Within ωB97M-V/C-PCM//B3LYP-D4, the aqueous reaction Si(NH2)2(OH)-NHSiH3 + HF + H3O⁺ (Si–N cleavage, silicon nitride cluster model) (3 additional explicit water molecules, 1 M preassociated etchant, associative pathway) (remark: this method missed its lab check; probably overstates the barrier, as another protonated group would leave first; ωB97M-V's Si-N barriers are far below those from measured etch rates) is found to have a free energy of activation ΔG_act (25 °C, max. rise from reactants or any prior minimum) of 40.5 kJ/mol and a log10(k_Eyring/s⁻¹) per bond at 25 °C with 1 mol/L pre-associated etchant of 5.7.

Ge–Ge bond rupture on OH⁻ attack in aqueous medium (germanium represented by the cluster Ge(GeH3)(OH)2–GeH3) (3 additional explicit water molecules, 1 M etchant, associative mechanism) was studied in PBE0-D3(BJ)/SMD//B3LYP-D4 (remark: this method missed its lab check; ωB97M-V's barriers for Ge and SiGe are far above those from measured etch rates), where its free energy of activation ΔG_act (25 °C, max. rise from reactants or any prior minimum) equals 72.3 kJ/mol and its log₁₀(k_TST/s⁻¹) per bond (25 °C, [etchant] = 1 M) equals 0.1.

the aqueous cleavage of the In-O bond of In(OH)2(H2O)-OGa(OH)2(H2O) (a cluster model of an oxide of In, Ga, Zn or Sn, such as IGZO or ITO) by HF2⁻ (extra explicit waters: 3, etchant: 1 M, path: new group binds to the metal first) was studied in PBE0-D3(BJ)/SMD//B3LYP-D4 (remark: this method missed its lab check; the metal has fewer neighbors than in many solids, so may react far more easily than its film; the metal may hold too few waters; ωB97M-V's barriers on metals are below measured ones; forms with a further bridge, which can be much lower, were left out), where its free energy of activation ΔG_act (25 °C, max. rise from reactants or any prior minimum) equals 36.7 kJ/mol and its log₁₀(k_TST/s⁻¹) per bond (25 °C, [etchant] = 1 M) equals 6.4.

Within DLPNO-CCSD(T)/CBS//B3LYP-D4 plus ωB97M-V/SMD solvation, F⁻-promoted Si–O bond hydrolysis of the SiO2 cluster model Si(OH)3-OSiH3 in water (3 additional explicit water molecules, 1 M etchant, associative mechanism) (remark: this method missed its lab check) is found to have a free energy of activation ΔG_act (25 °C, max. rise from reactants or any prior minimum) of 76.2 kJ/mol and a log₁₀(k_TST/s⁻¹) per bond (25 °C, [etchant] = 1 M) of -0.6.

Within PBE0-D3(BJ)/SMD//B3LYP-D4, the aqueous cleavage of the Si-H bond of Si(OH)-H on an edge of a ten-atom cage cut from silicon and capped with H, as on a (100) face (a cluster model of silicon) by HF (3 further explicit waters, etchant at 1 mol/L, associative path) (remark: this method missed its lab check) is found to have a free energy of activation ΔG_act (25 °C, max. rise from reactants or any prior minimum) of 60.4 kJ/mol and a log₁₀(k_TST/s⁻¹) per bond (25 °C, [etchant] = 1 M) of 2.2.

the aqueous cleavage of the Si-N bond of Si(NHSiH3)2F-NHSiH3 (a cluster model of silicon nitride) by water (helped by HF) (3 further explicit waters, etchant at 1 mol/L, an alternative to the lowest path found, associative path) was studied in ωB97M-V/SMD//B3LYP-D4 (remark: this method missed its lab check; ωB97M-V's Si-N barriers are far below those from measured etch rates), where its free energy of activation ΔG_act (25 °C, max. rise from reactants or any prior minimum) equals 68.3 kJ/mol.

Within LC-ωPBE-D3(BJ)/SMD//B3LYP-D4, the aqueous cleavage of the Si-F bond of Si(OSiH3)2(OH)-F (a cluster model of fluorinated SiO2) by water (3 additional explicit water molecules, pure water, associative pathway, not the lowest one found) (remark: this method missed its lab check) is found to have a free energy of activation ΔG_act (25 °C, max. rise from reactants or any prior minimum) of 73.4 kJ/mol.

aqueous-phase scission of the aluminum–nitrogen bond in Al(OH)2(H2O)-NHAl(OH)2(H2O) (a molecular model for AlN) by the OH⁻ ion (explicit solvation by 3 extra waters, 1 molar etchant, hydrolytic mechanism) was studied in PBE0-D3(BJ)/SMD//B3LYP-D4 (remark: this method missed its lab check; the metal has fewer neighbors than in many solids, so may react far more easily than its film; the metal may hold too few waters; ωB97M-V's barriers on metals are below measured ones; forms with a further bridge, which can be much lower, were left out), where its free energy of activation ΔG_act (25 °C, max. rise from reactants or any prior minimum) equals 52.2 kJ/mol and its log₁₀(k_TST/s⁻¹) per bond (25 °C, [etchant] = 1 M) equals 3.6.

Within LC-ωPBE-D3(BJ)/SMD//B3LYP-D4, the Si-N hydrolysis step in acidic wet etching of SiCN (modeled by the Si(CH3)2(NH2)-NHSiH3 cluster) with aqueous H3O⁺ (explicit solvation by 3 further H2O, 1 mol dm⁻³ etchant, associative mechanism as an alternative to the lowest route found) (remark: this method missed its lab check; ωB97M-V's Si-N barriers are far below those from measured etch rates) is found to have a free energy of activation ΔG_act (25 °C, max. rise from reactants or any prior minimum) of 63.6 kJ/mol.

Within LC-ωPBE-D3(BJ)/SMD//B3LYP-D4, the aqueous cleavage of the Si-N bond of Si(NH2)3-NH2 (a cluster model of silicon nitride) by OH⁻ (3 further explicit waters, etchant at 1 mol/L, associative path) (remark: this method missed its lab check; ωB97M-V's Si-N barriers are far below those from measured etch rates) is found to have a free energy of activation ΔG_act (25 °C, max. rise from reactants or any prior minimum) of 77.3 kJ/mol and a log₁₀(k_TST/s⁻¹) per bond (25 °C, [etchant] = 1 M) of -0.8.

aqueous-phase Si–H bond breaking induced by HF2⁻ in the Si(GeH3)(SiH3)(OH)–H cluster representing SiGe (3 additional explicit water molecules, 1 M etchant, associative mechanism) was studied in ωB97M-V/C-PCM//B3LYP-D4 (remark: this method missed its lab check), where its free energy of activation ΔG_act (25 °C, max. rise from reactants or any prior minimum) equals 49.7 kJ/mol and its log₁₀(k_TST/s⁻¹) per bond (25 °C, [etchant] = 1 M) equals 4.1.

B–O scission by HF(aq) + H3O⁺(aq) in borosilicate glass modeled as the B(OH)F–OSi(OH)3 cluster (3 additional explicit water molecules, 1 M preassociated etchant, associative pathway) was studied in LC-ωPBE-D3(BJ)/SMD//B3LYP-D4 (remark: this method missed its lab check; rough, as its top isn't a saddle), where its effective activation Gibbs energy at 25 °C (maximum rise above the lowest preceding minimum, reactants and off-path minima included) equals 51.0 kJ/mol and its log10(k_Eyring/s⁻¹) per bond at 25 °C with 1 mol/L pre-associated etchant equals 3.9.

silicon–hydrogen bond cleavage by the HF2⁻ ion in water for silicon modeled as a Si(SiH3)F2-H cluster (3 additional explicit water molecules, 1 M etchant, associative mechanism) was studied in ωB97M-V/SMD//B3LYP-D4 (remark: this method missed its lab check), where its free energy of activation ΔG_act (25 °C, max. rise from reactants or any prior minimum) equals 37.1 kJ/mol, its log₁₀(k_TST/s⁻¹) per bond (25 °C, [etchant] = 1 M) equals 6.3 and its log_10 of the per-bond second-order Eyring rate constant (M⁻¹ s⁻¹) at 25 °C in the dilute limit equals 7.6.

the aqueous cleavage of the Zn-O bond of Zn(OH)(H2O)2-OZn(OH)(H2O)2 (a cluster model of an oxide of In, Ga, Zn or Sn, such as IGZO or ITO) by HO2⁻ (keeping its O-O bond) (extra explicit waters: 3, etchant: 1 M, path: new group binds to the metal first) was studied in PBE0-D3(BJ)/SMD//B3LYP-D4 (remark: this method missed its lab check; the metal has fewer neighbors than in many solids, so may react far more easily than its film; the metal may hold too few waters; ωB97M-V's barriers on metals are below measured ones; forms with a further bridge, which can be much lower, were left out), where its free energy of activation ΔG_act (25 °C, max. rise from reactants or any prior minimum) equals 26.6 kJ/mol and its log₁₀(k_TST/s⁻¹) per bond (25 °C, [etchant] = 1 M) equals 8.1.

Within PBE0-D3(BJ)/SMD//B3LYP-D4, the aqueous oxidation of the Si-Si bond of Si(OSiH3)(SiH3)2-SiH3 (a cluster model of silicon under its native oxide) by HO2⁻ (+3 explicit H₂O, c(etchant) = 1 mol/L, stepwise oxidation, alternative to the most favorable path found) (remark: this method missed its lab check) is found to have a free energy of activation ΔG_act (25 °C, max. rise from reactants or any prior minimum) of 36.1 kJ/mol.

cleavage of the Al–O bond of Al(OH)2(H2O)–OSi(OH)3, a molecular model of aluminum silicate, by HF together with H3O⁺ in water (pathway with the new ligand coordinating to the metal first, 3 additional explicit waters, preformed etchant complex at 1 mol/L) was studied in PBE0-D3(BJ)/SMD//B3LYP-D4 (remark: this method missed its lab check; the metal has fewer neighbors than in many solids, so may react far more easily than its film; the metal may hold too few waters; ωB97M-V's barriers on metals are below measured ones; forms with a further bridge, which can be much lower, were left out), where its free energy of activation ΔG_act (25 °C, max. rise from reactants or any prior minimum) equals 63.5 kJ/mol and its log10(k_Eyring/s⁻¹) per bond at 25 °C with 1 mol/L pre-associated etchant equals 1.7.

the aqueous oxidation of the Si-H bond of Si(SiH3)3-H (a cluster model of silicon) by H2O2 with HF (3 additional explicit water molecules, 1 M preassociated etchant, single-step oxidation) was studied in LC-ωPBE-D3(BJ)/SMD//B3LYP-D4 (remark: this method missed its lab check; B3LYP-D4 and ωB97M-V disagree, so the saddle may be misplaced), where its free energy of activation ΔG_act (25 °C, max. rise from reactants or any prior minimum) equals 182.0 kJ/mol and its log10(k_Eyring/s⁻¹) per bond at 25 °C with 1 mol/L pre-associated etchant equals -19.1.

Within r²SCAN-D4/SMD//B3LYP-D4, H2SO4-promoted Si–O hydrolysis in water of Si(CH3)(OH)2-OSiH3 (a cluster model of low-k organosilicate glass) (3 additional explicit water molecules, 1 M preassociated etchant, associative pathway) (remark: this method missed its lab check) is found to have a free energy of activation ΔG_act (25 °C, max. rise from reactants or any prior minimum) of 74.3 kJ/mol and a log10(k_Eyring/s⁻¹) per bond at 25 °C with 1 mol/L pre-associated etchant of -0.2.

the aqueous cleavage of the Si-N bond of Si(OH)3-NHSiH3 (a cluster model of silicon nitride) by water (helped by H2SO4) (3 further explicit waters, etchant at 1 mol/L, its parts already together, an alternative to the lowest path found, associative path) was studied in ωB97M-V/SMD//B3LYP-D4 (remark: this method missed its lab check; ωB97M-V's Si-N barriers are far below those from measured etch rates), where its free energy of activation ΔG_act (25 °C, max. rise from reactants or any prior minimum) equals 29.1 kJ/mol.

the aqueous cleavage of the Si-H bond of Si(OSiH3)3-H (a cluster model of silicon's native oxide) by water (helped by HF) (explicit solvation by 3 further H2O, 1 mol dm⁻³ etchant, associative mechanism as an alternative to the lowest route found) was studied in ωB97M-V/C-PCM//B3LYP-D4 (remark: this method missed its lab check), where its free energy of activation ΔG_act (25 °C, max. rise from reactants or any prior minimum) equals 147.6 kJ/mol.

H3PO4-assisted hydrolysis of the Si–O bond in Si(OH)3-OGa(OH)2(H2O) (gallium silicate cluster model) in aqueous solution (explicit solvation by 3 further H2O, 1 mol dm⁻³ etchant, associative mechanism as an alternative to the lowest route found) was studied in PBE0-D3(BJ)/SMD//B3LYP-D4 (remark: this method missed its lab check; the metal has fewer neighbors than in many solids, so may react far more easily than its film; the metal may hold too few waters; forms with a further bridge, which can be much lower, were left out), where its free energy of activation ΔG_act (25 °C, max. rise from reactants or any prior minimum) equals 81.5 kJ/mol.

Within r²SCAN-D4/SMD//B3LYP-D4, aqueous-phase scission of the tantalum–oxygen bond in TaO(OH)2-OTaO(OH)2 (a molecular model for Ta2O5) by NH3 (extra explicit waters: 3, etchant: 1 M, path: new group binds to the metal first) (remark: this method missed its lab check; the metal has fewer neighbors than in many solids, so may react far more easily than its film; the metal may hold too few waters; ωB97M-V's barriers on metals are below measured ones; forms with a further bridge, which can be much lower, were left out) is found to have a free energy of activation ΔG_act (25 °C, max. rise from reactants or any prior minimum) of 68.3 kJ/mol and a log₁₀(k_TST/s⁻¹) per bond (25 °C, [etchant] = 1 M) of 0.8.

the aqueous cleavage of the Ge-Si bond of GeH2(SiH3)-SiH3 (a cluster model of SiGe) by H3PO4 (3 further explicit waters, etchant at 1 mol/L, direct path with no adduct) was studied in LC-ωPBE-D3(BJ)/SMD//B3LYP-D4 (remark: this method missed its lab check; ωB97M-V's barriers for Ge and SiGe are far above those from measured etch rates), where its free energy of activation ΔG_act (25 °C, max. rise from reactants or any prior minimum) equals 191.2 kJ/mol and its log₁₀(k_TST/s⁻¹) per bond (25 °C, [etchant] = 1 M) equals -20.7.

Within LC-ωPBE-D3(BJ)/SMD//B3LYP-D4, the aqueous reaction Si(NH2)2F-NHSiH3 + HF + H3O⁺ (Si–N cleavage, silicon nitride cluster model) (3 extra explicit H2O, [preassociated etchant] = 1 M, associative alternative to the lowest-energy path found) (remark: this method missed its lab check; ωB97M-V's Si-N barriers are far below those from measured etch rates) is found to have a free energy of activation ΔG_act (25 °C, max. rise from reactants or any prior minimum) of 34.0 kJ/mol.